Simulation summary

Crystal & Case & Method & Remark & d_min(Ru–Al) [angstrom] & Maximum Ru–Al bond length [angstrom] & Ru-Ru bond length (min) [angstrom] & Ru-Ru bond length (max) [angstrom] & Substrate–adsorbate bond distance d(Ru–Zn) [angstrom] \\
\hline
bare (110) face of RuAl & surface Ru atom (bonded to 6 Al and 4 Ru, and to Zn of the adsorbate; 0.1 Å above the adsorbate-free surface's top heavy atom; one of 2 alike) beside intact adsorbed ZnMe2, coverage = 1.00/nm2 & r2SCAN+rVV10 & at best metastable, as a reacted form is lower & 2.57 & 2.66 & 2.89 & 3.17 & 2.50 \\